Crystal, Symmetry, System, Functional, Remark, Result
Co, P63/mmc, "in uniaxial strain normal to (11-20), lateral lattice held", RPBE, past the first instability in PBEsol, true tensile stress (at 12% tensile strain) 19.1 GPa; true tensile stress (at 12.8% tensile strain) 19.2 GPa; true tensile stress (at 13.5% tensile strain) 19.6 GPa; true tensile stress (at 14.2% tensile strain) 19.9 GPa; true tensile stress (at 15% tensile strain) 20.2 GPa; true tensile stress (at 18% tensile strain) 21.6 GPa
cubic cadmium selenide, No. 216, "in tension along [100], other stresses relaxed", r²SCAN, past the first instability in r2SCAN, true tensile stress (at 27.5% tensile strain) 12.1 GPa; true tensile stress (at 30% tensile strain) 13.4 GPa; true tensile stress (at 32.5% tensile strain) 14.6 GPa; true tensile stress (at 35% tensile strain) 15.7 GPa; true tensile stress (at 37.5% tensile strain) 16.7 GPa; true tensile stress (at 40% tensile strain) 17.6 GPa
aluminum nitride, No. 186, "ordered alloy with B substituting for 1 of 8 Al atoms, wurtzite structure, neutral Al7BN8 cell of symmetry P3m1, in tension along [0001], other stresses relaxed", RPBE, the structure may change to another form before the highest stress, true tensile stress (at 10.3% tensile strain) 17.4 GPa; true tensile stress (at 11.6% tensile strain) 17.5 GPa; true tensile stress (at 14.1% tensile strain) 22.7 GPa; true tensile stress (at 16.6% tensile strain) 26.5 GPa; true tensile stress (at 19.1% tensile strain) 28.4 GPa
Nb, Im-3m, "in tension along [111], other stresses relaxed", r²SCAN, -, true tensile stress (at 25% tensile strain) 23.0 GPa; true tensile stress (at 27.5% tensile strain) 24.7 GPa
copper, No. 225, "ordered alloy with La substituting for 1 of 16 Cu atoms, neutral Cu15La cell of symmetry Im-3m, in tension along [110], other stresses relaxed", PBEsol, -, true tensile stress (at 6.2% tensile strain) 1.75 GPa; true tensile stress (at 7.5% tensile strain) 1.55 GPa
Ti5Si3, P63/mcm, "Mn5Si3-type structure, in tension along [10-10], other stresses relaxed", RPBE, -, true tensile stress (at 15% tensile strain) 23.1 GPa; true tensile stress (at 17.5% tensile strain) 24.8 GPa
BaSnO3, Pm-3m, "cubic perovskite structure, in tension along [100], other stresses relaxed", PBEsol, -, true tensile stress (at 1% tensile strain) 2.33 GPa; true tensile stress (at 2.5% tensile strain) 5.44 GPa; true tensile stress (at 5% tensile strain) 9.69 GPa
tetragonal titanium trialuminide, No. 139, "D022 structure, in tension along [100], other stresses relaxed", r²SCAN, -, true tensile stress (at 13.1% tensile strain) 17.8 GPa; true tensile stress (at 13.8% tensile strain) 9.82 GPa; true tensile stress (at 15% tensile strain) 6.90 GPa
TiN, Fm-3m, "ordered alloy with Mn on 1 of 8 Ti sites, neutral Ti7MnN8 cell of symmetry Fm-3m, in tension along [100], other stresses relaxed", PBEsol, -, true tensile stress (at 15% tensile strain) 30.0 GPa; true tensile stress (at 16.2% tensile strain) 30.2 GPa; true tensile stress (at 17.5% tensile strain) 30.0 GPa; true tensile stress (at 20% tensile strain) 29.3 GPa
orthorhombic zirconium disilicide, No. 63, "C49 structure, axes c < a < b, in tension along [001], other stresses relaxed", RPBE, -, true tensile stress (at 1% tensile strain) 2.24 GPa; true tensile stress (at 2.5% tensile strain) 5.45 GPa; true tensile stress (at 5% tensile strain) 10.1 GPa; true tensile stress (at 7.5% tensile strain) 13.4 GPa
Mo, Im-3m, "ordered alloy with Mg on 1 of 16 Mo sites, neutral Mo15Mg cell of symmetry Pm-3m, in tension along [100], other stresses relaxed", r²SCAN, -, true tensile stress (at 1% tensile strain) 3.46 GPa; true tensile stress (at 2.5% tensile strain) 8.26 GPa; true tensile stress (at 5% tensile strain) 15.1 GPa; true tensile stress (at 7.5% tensile strain) 20.5 GPa; true tensile stress (at 10% tensile strain) 24.5 GPa; true tensile stress (at 12.5% tensile strain) 26.6 GPa
cubic aluminum arsenide, No. 216, "in tension along [210], other stresses relaxed", PBEsol, -, true tensile stress (at 15% tensile strain) 11.8 GPa; true tensile stress (at 17.5% tensile strain) 12.9 GPa; true tensile stress (at 20% tensile strain) 13.5 GPa; true tensile stress (at 21% tensile strain) 13.6 GPa; true tensile stress (at 21.8% tensile strain) 13.6 GPa; true tensile stress (at 22.5% tensile strain) 13.4 GPa
ZnS, P63mc, "wurtzite structure, in tension along [0001], other stresses relaxed", r²SCAN, -, true tensile stress (at 1% tensile strain) 1.35 GPa; true tensile stress (at 2.5% tensile strain) 3.27 GPa; true tensile stress (at 5% tensile strain) 6.35 GPa; true tensile stress (at 7.5% tensile strain) 9.10 GPa; true tensile stress (at 10% tensile strain) 11.4 GPa; true tensile stress (at 12.5% tensile strain) 12.9 GPa
tungsten, No. 229, "ordered alloy with Be substituting for 1 of 16 W atoms, neutral W15Be cell of symmetry Pm-3m, in tension along [100], other stresses relaxed", PBEsol, -, true tensile stress (at 15% tensile strain) 24.3 GPa
tetragonal niobium trialuminide, No. 139, "D022 structure, in tension along [001], other stresses relaxed", PBEsol, -, true tensile stress (at 1% tensile strain) 2.65 GPa; true tensile stress (at 2.5% tensile strain) 6.43 GPa; true tensile stress (at 5% tensile strain) 12.2 GPa; true tensile stress (at 7.5% tensile strain) 17.2 GPa; true tensile stress (at 10% tensile strain) 21.4 GPa; true tensile stress (at 12.5% tensile strain) 24.8 GPa
cubic indium arsenide, No. 216, "under a constant hydrostatic tension of 2 GPa, in tension along [100], other stresses relaxed, stress and strain counted from the hydrostatic state", r²SCAN, -, true tensile stress (at 30% tensile strain) 13.8 GPa; true tensile stress (at 32.5% tensile strain) 14.0 GPa; true tensile stress (at 35% tensile strain) 14.1 GPa; true tensile stress (at 37.5% tensile strain) 13.9 GPa; true tensile stress (at 40% tensile strain) 13.4 GPa
cubic barium fluoride, No. 225, "fluorite-type structure, in tension along [100], other stresses relaxed", r²SCAN, past the first instability in r2SCAN, true tensile stress (at 32.5% tensile strain) 24.4 GPa; true tensile stress (at 35% tensile strain) 25.8 GPa; true tensile stress (at 37.5% tensile strain) 27.0 GPa; true tensile stress (at 40% tensile strain) 27.9 GPa; true tensile stress (at 42.5% tensile strain) 28.6 GPa; true tensile stress (at 45% tensile strain) 29.1 GPa
ruthenium, No. 194, "ordered alloy with Mg substituting for 1 of 16 Ru atoms, neutral Ru15Mg cell of symmetry P-6m2, in tension along [0001], other stresses relaxed", r²SCAN, "run without spin, though a magnetic state lies lower at the highest stress", true tensile stress (at 15% tensile strain) 30.9 GPa; true tensile stress (at 17.5% tensile strain) 30.3 GPa; true tensile stress (at 20% tensile strain) 29.0 GPa
cubic CuZn, No. 221, "in tension along [111], other stresses relaxed", RPBE, past the first instability in r2SCAN, true tensile stress (at 20% tensile strain) 11.8 GPa
orthorhombic nickel germanide, No. 62, "MnP-type structure, axes b < a < c, in tension along [100], other stresses relaxed", PBEsol, -, true tensile stress (at 15% tensile strain) 9.22 GPa; true tensile stress (at 17.5% tensile strain) 10.6 GPa; true tensile stress (at 20% tensile strain) 11.9 GPa; true tensile stress (at 22.5% tensile strain) 12.7 GPa; true tensile stress (at 25% tensile strain) 13.0 GPa; true tensile stress (at 26.2% tensile strain) 12.7 GPa
hexagonal tantalum nitride, No. 187, "WC-type structure, in tension along [2-1-13], other stresses relaxed", r²SCAN, -, true tensile stress (at 1% tensile strain) 5.93 GPa; true tensile stress (at 2.5% tensile strain) 14.0 GPa; true tensile stress (at 5% tensile strain) 25.5 GPa; true tensile stress (at 7.5% tensile strain) 34.3 GPa; true tensile stress (at 10% tensile strain) 41.0 GPa; true tensile stress (at 12.5% tensile strain) 45.4 GPa
orthorhombic platinum silicide, No. 62, "MnP-type structure, axes b < a < c, in tension along [001], other stresses relaxed", RPBE, "in r2SCAN the structure is unstable, or nearly so, even before it's strained", true tensile stress (at 13.8% tensile strain) 14.2 GPa; true tensile stress (at 14.4% tensile strain) 14.2 GPa; true tensile stress (at 15% tensile strain) 5.74 GPa
KTaO3, Pm-3m, "cubic perovskite structure, in tension along [100], other stresses relaxed", PBEsol, past the first instability in r2SCAN, true tensile stress (at 15% tensile strain) 30.7 GPa; true tensile stress (at 17.5% tensile strain) 31.9 GPa; true tensile stress (at 20% tensile strain) 32.4 GPa; true tensile stress (at 22.5% tensile strain) 32.5 GPa; true tensile stress (at 25% tensile strain) 32.2 GPa; true tensile stress (at 27.5% tensile strain) 31.6 GPa
trigonal hafnium disulfide, No. 164, "1T polytype, in tension along [0001], other stresses relaxed", optB88-vdW, -, true tensile stress (at 12.5% tensile strain) 1.66 GPa; true tensile stress (at 15% tensile strain) 1.63 GPa